{"compound": "FeNi", "space_group": "I41/amd", "method": "DFT-r2SCAN", "Fe 3d electron count per atom (filled states)": 6.7, "barycentre of the filled part of the Fe 3d band referenced to the Fermi energy [eV]": -3.29, "Ni 3d electron count per atom (filled states)": 8.8, "barycentre of the filled part of the Ni 3d band referenced to the Fermi energy [eV]": -2.58}
{"compound": "Pt5Al3 intermetallic", "space_group": "Pbam, orthorhombic", "method": "DFT-r2SCAN", "Pt 5d electron count per atom (filled states)": 9.0, "barycentre of the filled part of the Pt 5d band referenced to the Fermi energy [eV]": -4.15, "Al 3p electron count per atom (filled states)": 2.2, "barycentre of the filled part of the Al 3p band referenced to the Fermi energy [eV]": -5.28}
{"compound": "C5H7Cl3O", "space_group": "P2_1/c, monoclinic", "method": "r2SCAN+rVV10", "C 2p electron count per atom (filled states)": 2.8, "centre of gravity of the occupied C 2p states with respect to the top of the valence band [eV]": -4.70, "H 1s electron count per atom (filled states)": 0.7, "centre of gravity of the occupied H 1s states with respect to the top of the valence band [eV]": -5.68, "O 2p electron count per atom (filled states)": 4.6, "centre of gravity of the occupied O 2p states with respect to the top of the valence band [eV]": -3.57}
{"compound": "K3CmSb2O6", "space_group": "P-3m1, trigonal", "method": "DFT-r2SCAN", "Sb 5s electron count per atom (filled states)": 1.3, "centre of gravity of the occupied Sb 5s states with respect to the top of the valence band [eV]": -6.88, "Sb 5p electron count per atom (filled states)": 1.8, "centre of gravity of the occupied Sb 5p states with respect to the top of the valence band [eV]": -3.57, "O 2p electron count per atom (filled states)": 5.0, "centre of gravity of the occupied O 2p states with respect to the top of the valence band [eV]": -2.64}
{"compound": "ZnH4C4O4 (zinc succinate)", "space_group": "C2/c, monoclinic", "method": "DFT-r2SCAN", "Zn 3d electron count per atom (filled states)": 9.9, "centre of gravity of the occupied Zn 3d states with respect to the top of the valence band [eV]": -3.77, "H 1s electron count per atom (filled states)": 0.7, "centre of gravity of the occupied H 1s states with respect to the top of the valence band [eV]": -4.18, "C 2p electron count per atom (filled states)": 2.5, "centre of gravity of the occupied C 2p states with respect to the top of the valence band [eV]": -4.51}
{"compound": "CuTa2P6O21", "space_group": "P2_1/c, monoclinic", "method": "r2SCAN+U", "Cu 3d electron count per atom (filled states)": 9.1, "centre of gravity of the occupied Cu 3d states with respect to the top of the valence band [eV]": -2.78, "Ta 5d electron count per atom (filled states)": 2.3, "centre of gravity of the occupied Ta 5d states with respect to the top of the valence band [eV]": -5.72, "P 3p electron count per atom (filled states)": 1.1, "centre of gravity of the occupied P 3p states with respect to the top of the valence band [eV]": -6.25}
{"compound": "Fr2CoS2 (francium cobalt sulfide)", "space_group": "Ibam, orthorhombic", "method": "r2SCAN+rVV10", "Co 3d electron count per atom (filled states)": 7.4, "centre of gravity of the occupied Co 3d states with respect to the top of the valence band [eV]": -2.22, "S 3p electron count per atom (filled states)": 5.2, "centre of gravity of the occupied S 3p states with respect to the top of the valence band [eV]": -2.35}
{"compound": "Sc2FeSn2", "space_group": "C2/m", "method": "DFT-r2SCAN", "Sc 3d electron count per atom (filled states)": 1.9, "barycentre of the filled part of the Sc 3d band referenced to the Fermi energy [eV]": -1.63, "Fe 3d electron count per atom (filled states)": 6.8, "barycentre of the filled part of the Fe 3d band referenced to the Fermi energy [eV]": -2.39, "Sn 5s electron count per atom (filled states)": 1.4, "barycentre of the filled part of the Sn 5s band referenced to the Fermi energy [eV]": -7.98}
{"compound": "C16H28MnN10O10", "space_group": "P-1, triclinic", "method": "r2SCAN+rVV10", "N 2p electron count per atom (filled states)": 2.9, "centre of gravity of the occupied N 2p states with respect to the top of the valence band [eV]": -5.72, "H 1s electron count per atom (filled states)": 0.5, "centre of gravity of the occupied H 1s states with respect to the top of the valence band [eV]": -8.07}
{"compound": "La5Pt2As (lanthanum platinum arsenide)", "space_group": "I4/mcm, tetragonal", "method": "DFT-r2SCAN", "La 5d electron count per atom (filled states)": 2.1, "barycentre of the filled part of the La 5d band referenced to the Fermi energy [eV]": -2.11, "La 4f electron count per atom (filled states)": 0.2, "barycentre of the filled part of the La 4f band referenced to the Fermi energy [eV]": -2.01, "Pt 5d electron count per atom (filled states)": 8.8, "barycentre of the filled part of the Pt 5d band referenced to the Fermi energy [eV]": -3.71}
{"compound": "Ba4IrAg intermetallic", "space_group": "C2/c, monoclinic", "method": "DFT-r2SCAN", "Ba 5p electron count per atom (filled states)": 6.0, "barycentre of the filled part of the Ba 5p band referenced to the Fermi energy [eV]": -14.23, "Ir 5d electron count per atom (filled states)": 8.8, "barycentre of the filled part of the Ir 5d band referenced to the Fermi energy [eV]": -1.79, "Ag 4d electron count per atom (filled states)": 9.9, "barycentre of the filled part of the Ag 4d band referenced to the Fermi energy [eV]": -5.03}
{"compound": "ScZrAs2 (scandium zirconium arsenide)", "space_group": "R-3m, rhombohedral", "method": "DFT-r2SCAN", "Sc 3d electron count per atom (filled states)": 1.9, "barycentre of the filled part of the Sc 3d band referenced to the Fermi energy [eV]": -3.09, "Zr 4d electron count per atom (filled states)": 3.0, "As 4s electron count per atom (filled states)": 1.5, "barycentre of the filled part of the As 4s band referenced to the Fermi energy [eV]": -11.62, "As 4p electron count per atom (filled states)": 3.9}
{"compound": "Cr2CoIr9", "space_group": "P4/mmm", "method": "DFT-r2SCAN", "Cr 3d electron count per atom (filled states)": 5.0, "barycentre of the filled part of the Cr 3d band referenced to the Fermi energy [eV]": -2.51, "Co 3d electron count per atom (filled states)": 7.7, "barycentre of the filled part of the Co 3d band referenced to the Fermi energy [eV]": -2.61, "Ir 5d electron count per atom (filled states)": 7.9, "barycentre of the filled part of the Ir 5d band referenced to the Fermi energy [eV]": -3.71}
{"compound": "Fr3CeF6", "space_group": "C2/m", "method": "r2SCAN+U", "Ce 5d electron count per atom (filled states)": 1.0, "centre of gravity of the occupied Ce 5d states with respect to the top of the valence band [eV]": -5.79, "Ce 4f electron count per atom (filled states)": 1.2, "centre of gravity of the occupied Ce 4f states with respect to the top of the valence band [eV]": -0.48, "F 2p electron count per atom (filled states)": 5.7, "centre of gravity of the occupied F 2p states with respect to the top of the valence band [eV]": -5.24}
{"compound": "LaSc2Zr intermetallic", "space_group": "P4/mmm, tetragonal", "method": "DFT-r2SCAN", "Zr 4d electron count per atom (filled states)": 3.3, "barycentre of the filled part of the Zr 4d band referenced to the Fermi energy [eV]": -1.05}
{"compound": "CuFeSe4 (copper iron selenide)", "space_group": "P2/m, monoclinic", "method": "DFT-r2SCAN", "Cu 3d electron count per atom (filled states)": 9.6, "barycentre of the filled part of the Cu 3d band referenced to the Fermi energy [eV]": -2.65, "Fe 3d electron count per atom (filled states)": 6.5, "barycentre of the filled part of the Fe 3d band referenced to the Fermi energy [eV]": -3.09, "Se 4p electron count per atom (filled states)": 4.4, "barycentre of the filled part of the Se 4p band referenced to the Fermi energy [eV]": -3.94}
{"compound": "Tl3U2NpS6 (thallium uranium neptunium sulfide)", "space_group": "C2/m, monoclinic", "method": "r2SCAN+rVV10", "Tl 6s electron count per atom (filled states)": 1.9, "centre of gravity of the occupied Tl 6s states with respect to the top of the valence band [eV]": -5.89, "Tl 6p electron count per atom (filled states)": 0.9, "U 6d electron count per atom (filled states)": 2.1, "U 5f electron count per atom (filled states)": 3.1, "centre of gravity of the occupied U 5f states with respect to the top of the valence band [eV]": -0.75}
{"compound": "TaVRu2Sb2 (tantalum vanadium ruthenium antimonide)", "space_group": "Pm, monoclinic", "method": "DFT-r2SCAN", "Ta 5d electron count per atom (filled states)": 3.9, "centre of gravity of the occupied Ta 5d states with respect to the top of the valence band [eV]": -2.28, "V 3d electron count per atom (filled states)": 3.8, "centre of gravity of the occupied V 3d states with respect to the top of the valence band [eV]": -1.45, "Ru 4d electron count per atom (filled states)": 7.5, "centre of gravity of the occupied Ru 4d states with respect to the top of the valence band [eV]": -2.53}
{"compound": "Cs2KPtO2 (cesium potassium platinum oxide)", "space_group": "Pnnm, orthorhombic", "method": "r2SCAN+rVV10", "Cs 5p electron count per atom (filled states)": 5.9, "centre of gravity of the occupied Cs 5p states with respect to the top of the valence band [eV]": -9.81, "K 3p electron count per atom (filled states)": 5.9, "centre of gravity of the occupied K 3p states with respect to the top of the valence band [eV]": -14.99, "Pt 5d electron count per atom (filled states)": 8.6, "centre of gravity of the occupied Pt 5d states with respect to the top of the valence band [eV]": -2.64}
{"compound": "HoMn6Ge6", "space_group": "P6/mmm", "method": "DFT-r2SCAN", "Ho 5d electron count per atom (filled states)": 2.5, "barycentre of the filled part of the Ho 5d band referenced to the Fermi energy [eV]": -3.17, "Mn 3d electron count per atom (filled states)": 5.9, "barycentre of the filled part of the Mn 3d band referenced to the Fermi energy [eV]": -2.08, "Ge 4s electron count per atom (filled states)": 1.4, "barycentre of the filled part of the Ge 4s band referenced to the Fermi energy [eV]": -8.97}
{"compound": "Nb6FeAl", "space_group": "Pm-3", "method": "DFT-r2SCAN", "Nb 4d electron count per atom (filled states)": 4.3, "barycentre of the filled part of the Nb 4d band referenced to the Fermi energy [eV]": -1.99, "Fe 3d electron count per atom (filled states)": 6.6, "barycentre of the filled part of the Fe 3d band referenced to the Fermi energy [eV]": -2.45, "Al 3p electron count per atom (filled states)": 2.2, "barycentre of the filled part of the Al 3p band referenced to the Fermi energy [eV]": -2.63}
{"compound": "Sc4HfIr5 intermetallic", "space_group": "P4/mmm, tetragonal", "method": "DFT-r2SCAN", "Sc 3d electron count per atom (filled states)": 1.9, "barycentre of the filled part of the Sc 3d band referenced to the Fermi energy [eV]": -3.00, "Hf 5d electron count per atom (filled states)": 3.0, "barycentre of the filled part of the Hf 5d band referenced to the Fermi energy [eV]": -3.91, "Ir 5d electron count per atom (filled states)": 8.1, "barycentre of the filled part of the Ir 5d band referenced to the Fermi energy [eV]": -3.20}
{"compound": "Rb6HgO2 (rubidium mercury oxide)", "space_group": "P-31m, trigonal", "method": "r2SCAN+rVV10", "Rb 4p electron count per atom (filled states)": 6.0, "barycentre of the filled part of the Rb 4p band referenced to the Fermi energy [eV]": -12.22, "Hg 5d electron count per atom (filled states)": 10, "barycentre of the filled part of the Hg 5d band referenced to the Fermi energy [eV]": -7.79, "O 2p electron count per atom (filled states)": 5.3, "barycentre of the filled part of the O 2p band referenced to the Fermi energy [eV]": -1.41}
{"compound": "RbSb2F7", "space_group": "P2_1/c, monoclinic", "method": "r2SCAN+rVV10", "Rb 4p electron count per atom (filled states)": 6.0, "centre of gravity of the occupied Rb 4p states with respect to the top of the valence band [eV]": -8.14, "Sb 5s electron count per atom (filled states)": 1.6, "centre of gravity of the occupied Sb 5s states with respect to the top of the valence band [eV]": -5.17, "Sb 5p electron count per atom (filled states)": 1.2, "centre of gravity of the occupied Sb 5p states with respect to the top of the valence band [eV]": -3.83}